InAl2As3 (space group Cmc21) by r2SCAN => ρ_calc 4.44 g/cm^3, energy above the lowest-energy combination of other phases 6 meV atom⁻¹, cohesive energy 3.57 eV atom⁻¹
W-Rh compound WRh2 (space group Immm) by r2SCAN => calculated electronic band gap 0.00 eV
MoNiPd (space group Pmmn), (012) surface, no spin by r2SCAN => surface energy σ 2.40 J m⁻²
GeSiB6 (space group Imma) by r2SCAN => r2SCAN electronic dielectric constant 10.41
Ta3Hg (space group P4/nmm) by r2SCAN => bulk elastic modulus 153 GPa
NiTe3 (space group P-3m1) by r²SCAN+rVV10 => ρ_calc 7.45 g/cm^3, energy above the lowest-energy combination of other phases 51 meV atom⁻¹, cohesive energy 3.24 eV atom⁻¹, DOS at EF 0.55 per eV per atom
BaS5Si2 (space group Fd-3m) by r2SCAN => volume per atom 25.4 A^3/atom
D023-ZrGa3 (space group I4/mmm), (001) surface by r2SCAN => surface energy σ 1.28 J m⁻²
As2H6Si3(100) surface (space group I213) by r2SCAN => IP 6.00 eV
lanthanum bismuth oxide La6Bi8O21 (space group C2/m) by HSE06 => calculated minimum vertical gap between the valence and conduction bands 3.63 eV, ρ_calc 7.16 g/cm^3, energy above the lowest-energy combination of other phases 35 meV atom⁻¹
Ca3Mg2As2Te2 (space group R-3m) by HSE06 => calculated minimum vertical gap between the valence and conduction bands 2.72 eV, calculated electronic band gap Eg with SOC included 1.83 eV
NaSnP (space group Pnma) by r²SCAN+rVV10 => total magnetic moment per atom 0.00 μB/atom
CuIn5Te8 (space group P-42m) by r²SCAN+rVV10 => shear modulus of elasticity 16 GPa, tensile modulus 41 GPa
As16P2S15Si15 (space group P1) by HSE06 with spin-orbit coupling => HSE06 band gap reduction due to spin-orbit coupling 0.00 eV
Ca2Li3N4P (space group P21/m) by r²SCAN+U ΔSCF, scaled to measurement (remark: in a strongly distorted host) => estimated position of the lowest-energy 4f–5d absorption of trivalent cerium 1.69 eV
Ac3GeS2 (space group I4/mmm) by r2SCAN => ρ_calc 7.34 g/cm^3, energy above the lowest-energy combination of other phases 43 meV atom⁻¹, cohesive energy 5.26 eV atom⁻¹, DOS at EF 0.37 per eV per atom